First-principles data

| compound | symmetry | case | method | result |
|---|---|---|---|---|
| ZnSnO2 | P4mm | - | DFT-PBEsol | computed E_gap 0.00 eV |
| PtWS2Se2 | C2/m | - | rVV10 | E_form -0.28 eV/atom |
| Ga6P5As | P-4m2 | uniaxial [100] strain of +1% | revPBE | directionally averaged hole effective mass (harmonic mean) 0.203 mₑ |
| aluminium niobate | Cmmm | -1% (001) biaxial strain | rSCAN | directionally averaged hole effective mass (harmonic mean) 1.641 mₑ |